Calculated properties

YHfO$_2$N (R3m)
functional: r²SCAN+rVV10
density: 7.55 g/cm³
energy above competing phases: 27 meV/atom
cohesive energy: 7.51 eV/atom

BaAgO$_2$ (Ama2)
functional: DFT-r2SCAN
density: 6.58 g/cm³
cohesive energy: 4.22 eV/atom
states at Fermi level: 0.099 per eV per atom

Pb$_2$BeTeO$_6$ (Fm$\bar{3}$m)
functional: DFT-r2SCAN
formation energy: -1.35 eV per atom

Li$_2$Mg$_2$In$_3$P$_5$ (I$\bar{4}$m2)
functional: DD-r²SCANH with spin-orbit coupling
excess of the least direct gap over the band gap by DD-r2SCANH: 0.00 eV

HfCu$_2$Si$_2$ (I4/mmm)
functional: DFT-r2SCAN
phonon-limited resistivity at 300 K along the best direction in r2SCAN: 24.01 μΩ cm
ratio of the highest to the lowest resistivity by direction in r2SCAN: 1.45
phonon-limited resistivity at 77 K by Ziman's formula in r2SCAN: 4.39 μΩ cm
rise of the phonon-limited resistivity with temperature at 300 K in r2SCAN: 0.372 % per K
Drude lifetime of the electrons at 300 K in r2SCAN: 17.2 fs
plasma energy in r2SCAN: 3.26 eV

Cu2ZrCl6 (P-3)
functional: DFT-HSE06
calculated least direct gap: 3.08 eV

NaScS$_2$ (R3m)
functional: r²SCAN+rVV10
remark: without LO-TO splitting
highest zone-center phonon: 357 cm⁻¹

La1 O1 S2 Ti1 (Pnma, orthorhombic)
functional: r²SCAN+rVV10
volume: 18.0 Å³ per atom